Simulation summary

the (0 0 1) HfNbSn surface (No. 139) (t_film = 15.2 Å) was studied in r²SCAN, where its mean distance to the nearest neighbour equals 2.874 Å, its distance between the film's outermost nuclei equals 12.16 Å and its shortest distance between two atoms equals 2.866 Å.

Within MACE-MPA-0 (machine-learned potential), the (001) surface of Ca3InGa (Cmcm) (7.9 Å film) is found to have a surface energy of 0.56 J/m².

the (0 1 0) La3Pt2Ge4 surface (No. 12) (t_film = 4.3 Å) was studied in PBEsol, where its density of states within about 0.2 eV of the Fermi level equals 0.876 states/eV per atom.

Within HSE06, Pd9In2Sb (No. 123) is found to have a density of states within about 0.4 eV of the Fermi level of 0.364 states/eV per atom.